Computed values

Calculations on a Σ3(111) grain boundary in W with O in hole 1 with PET-MAD (a learned potential) yield a segregation energy per defect of -2.99 eV and an excess volume of 0.431 Å. Calculations on a Σ5(210) grain boundary in Rh with S at interstitial site 1 and C at interstitial site 2 with PET-MAD (a learned potential) yield a segregation energy per defect of -1.12 eV, a boundary energy of -0.844 J/m² and an excess volume of 1.76 Å.